Computed values

r2SCAN with a full core hole run on amorphous-phase Ga2O3, O atom (neighbours Ga at 1.83 Å (which has 4 O), Ga at 1.88 Å (4 O), Ga at 2.01 Å (5 O)), pristine, quenched model 4, 1 eV broadening, energies calibrated against the measured ZnO peak (remark: not checked against measurements; a learned potential made the glass) finished: oxygen K-edge photoabsorption cross section at peak 1 of 3 = 1.52 Mb, σ_peak (O K-edge, 2nd of 3 peaks) = 0.85 Mb, O K-edge XAS peak height (absolute cross section, 3rd of 3 peaks) = 0.58 Mb
r2SCAN with half a core hole run on amorphous InGaZnO4 generated with a cooling rate of 270 K/ps, O atom (neighbours Ga at 1.84 Å (which has 4 O), Ga at 1.92 Å (4 O), In at 2.24 Å (5 O), In at 2.46 Å (6 O); 3.13 Å from the defect) at an O vacancy (charge +2; the missing O was bonded to 1 In, 1 Ga and 1 Zn; nearest metals Zn at 1.7 Å, In at 2.1 Å, Ga at 2.9 Å, Zn at 3.2 Å and Zn at 3.5 Å), broadened by 1 eV, energy scale aligned to the experimental peak of ZnO (remark: not checked against measurements; a learned potential made the glass; includes a lasting rearrangement of the glass) finished: oxygen K-edge photoabsorption cross section at peak 1 of 2 = 1.12 Mb, σ_peak (O K-edge, 2nd of 2 peaks) = 1.02 Mb
r2SCAN with half a core hole run on amorphous In-Ga-Zn oxide (In:Ga:Zn = 2:1:2), O atom (neighbours Ga at 1.81 Å (which has 4 O), Ga at 1.85 Å (4 O), Zn at 1.95 Å (4 O)), defect-free, quenched sample 1, 1 eV broadening, energy scale calibrated to ZnO's measured peak (remark: not checked against measurements; a learned potential made the glass) finished: oxygen K-edge photoabsorption cross section at peak 1 of 2 = 1.20 Mb, σ_peak (O K-edge, 2nd of 2 peaks) = 0.64 Mb
r2SCAN with a full core hole run on amorphous In-Ga mixed oxide with a molar In-to-Ga ratio of 3:1, O atom (of a hydroxyl; neighbours In at 2.08 Å (which has 5 O), In at 2.19 Å (6 O); H at 0.970 Å; 0.97 Å from the defect) at interstitial H (charge +1; as a hydroxyl; nearest metals In at 2.6 Å, In at 2.6 Å, Ga at 2.8 Å, In at 2.8 Å and In at 3.2 Å), broadened by 1 eV, energy scale aligned to the experimental peak of ZnO (remark: not checked against measurements; a learned potential made the glass; includes a lasting rearrangement of the glass) finished: oxygen K-edge photoabsorption cross section at peak 1 of 3 = 1.48 Mb, σ_peak (O K-edge, 2nd of 3 peaks) = 0.76 Mb, O K-edge XAS peak height (absolute cross section, 3rd of 3 peaks) = 0.43 Mb
LAK with a full core hole on r2SCAN geometries run on amorphous In-Ga-Zn oxide (In:Ga:Zn = 3:1:2), O atom (neighbours Zn at 1.94 Å (which has 5 O), In at 2.12 Å (5 O), In at 2.31 Å (6 O), In at 2.33 Å (6 O)), defect-free, quenched sample 1, 1 eV broadening, energy scale calibrated to ZnO's measured peak (remark: not checked against measurements; a learned potential made the glass) finished: oxygen K-edge photoabsorption cross section at peak 1 of 2 = 1.06 Mb, σ_peak (O K-edge, 2nd of 2 peaks) = 0.77 Mb
r2SCAN with a full core hole run on amorphous multicomponent oxide with In, Ga and Zn cations in a mole ratio of 5:1:6, O atom (neighbours Zn at 1.91 Å (which has 4 O), Zn at 1.98 Å (4 O), In at 2.10 Å (4 O); 1.74 Å from the defect) at an O vacancy (charge +2; the missing O was bonded to 2 In and 2 Zn; nearest metals In at 2.2 Å, Zn at 2.2 Å, Zn at 2.2 Å, In at 2.3 Å and Zn at 3.6 Å), broadened by 1 eV, energy scale aligned to the experimental peak of ZnO (remark: not checked against measurements; a learned potential made the glass; includes a lasting rearrangement of the glass) finished: oxygen K-edge photoabsorption cross section at peak 1 of 4 = 0.97 Mb, σ_peak (O K-edge, 2nd of 4 peaks) = 0.52 Mb, O K-edge XAS peak height (absolute cross section, 3rd of 4 peaks) = 0.48 Mb, σ_abs at the 4th of 4 O K-edge maxima = 0.49 Mb
LAK with a full core hole on r2SCAN geometries run on amorphous multicomponent oxide with In, Ga and Zn cations in a mole ratio of 1:3:6, O atom (neighbours Zn at 1.85 Å (which has 3 O), Zn at 1.90 Å (4 O), Zn at 1.94 Å (4 O); 2.81 Å from the defect) at an O vacancy (charge 0; the missing O was bonded to 1 In, 1 Ga and 1 Zn; nearest metals Ga at 1.7 Å, In at 1.8 Å, Zn at 2.5 Å, Zn at 3.3 Å and Zn at 3.5 Å), broadened by 1 eV, energy scale aligned to the experimental peak of ZnO (remark: not checked against measurements; a learned potential made the glass) finished: oxygen K-edge photoabsorption cross section at peak 1 of 3 = 0.88 Mb, σ_peak (O K-edge, 2nd of 3 peaks) = 0.44 Mb, O K-edge XAS peak height (absolute cross section, 3rd of 3 peaks) = 0.39 Mb
LAK with a full core hole on r2SCAN geometries run on amorphous multicomponent oxide with In, Ga and Zn cations in a mole ratio of 5:1:3, O atom (neighbours Zn at 1.90 Å (which has 5 O), In at 2.02 Å (5 O), In at 2.14 Å (6 O)), pristine, quenched model 4, 1 eV broadening, energies calibrated against the measured ZnO peak (remark: not checked against measurements; a learned potential made the glass) finished: oxygen K-edge photoabsorption cross section at peak 1 of 4 = 0.47 Mb, σ_peak (O K-edge, 2nd of 4 peaks) = 0.78 Mb, O K-edge XAS peak height (absolute cross section, 3rd of 4 peaks) = 0.72 Mb, σ_abs at the 4th of 4 O K-edge maxima = 0.43 Mb
r2SCAN with a full core hole run on amorphous multicomponent oxide with In, Ga and Zn cations in a mole ratio of 1:1:2, O atom (neighbours Zn at 1.94 Å (which has 3 O), Zn at 1.96 Å (4 O), Zn at 2.11 Å (4 O), Zn at 2.26 Å (4 O); 2.72 Å from the defect) at an O vacancy (charge 0; the missing O was bonded to 1 In, 1 Ga and 2 Zn; nearest metals Ga at 1.7 Å, Zn at 1.7 Å, In at 1.8 Å, Zn at 2.3 Å and In at 3.4 Å), broadened by 1 eV, energy scale aligned to the experimental peak of ZnO (remark: not checked against measurements; a learned potential made the glass) finished: oxygen K-edge photoabsorption cross section at peak 1 of 2 = 1.11 Mb, σ_peak (O K-edge, 2nd of 2 peaks) = 0.47 Mb
r2SCAN with half a core hole run on amorphous multicomponent oxide with In, Ga and Zn cations in a mole ratio of 10:1:1, O atom (neighbours Zn at 1.98 Å (which has 5 O), In at 2.19 Å (5 O), In at 2.24 Å (6 O), In at 2.37 Å (6 O); 2.38 Å from the defect) at an O vacancy (charge +2; the missing O was bonded to 2 In and 1 Zn; nearest metals In at 2.1 Å, Zn at 2.2 Å, In at 2.6 Å, In at 3.3 Å and In at 3.4 Å), broadened by 1 eV, energy scale aligned to the experimental peak of ZnO (remark: not checked against measurements; a learned potential made the glass) finished: oxygen K-edge photoabsorption cross section at peak 1 of 2 = 0.93 Mb, σ_peak (O K-edge, 2nd of 2 peaks) = 1.02 Mb
r2SCAN with a full core hole run on amorphous multicomponent oxide with In, Ga and Zn cations in a mole ratio of 1:2:1, O atom (neighbours Ga at 1.83 Å (which has 5 O), Zn at 1.86 Å (4 O), Zn at 2.00 Å (5 O)), pristine, quenched model 4, 1 eV broadening, energies calibrated against the measured ZnO peak (remark: not checked against measurements; a learned potential made the glass) finished: oxygen K-edge photoabsorption cross section at peak 1 of 3 = 1.06 Mb, σ_peak (O K-edge, 2nd of 3 peaks) = 1.04 Mb, O K-edge XAS peak height (absolute cross section, 3rd of 3 peaks) = 0.55 Mb
LAK with a full core hole on r2SCAN geometries run on amorphous multicomponent oxide with In, Ga and Zn cations in a mole ratio of 1:1:4, O atom (neighbours Zn at 1.92 Å (which has 4 O), Zn at 1.95 Å (4 O), In at 2.15 Å (6 O); 2.3 Å from the defect) at an O vacancy (charge +2; the missing O was bonded to 2 In, 1 Ga and 1 Zn; nearest metals In at 1.9 Å, Zn at 2.0 Å, Ga at 2.4 Å, In at 2.6 Å and Zn at 3.2 Å), broadened by 1 eV, energy scale aligned to the experimental peak of ZnO (remark: not checked against measurements; a learned potential made the glass) finished: oxygen K-edge photoabsorption cross section at peak 1 of 3 = 1.09 Mb, σ_peak (O K-edge, 2nd of 3 peaks) = 0.47 Mb, O K-edge XAS peak height (absolute cross section, 3rd of 3 peaks) = 0.40 Mb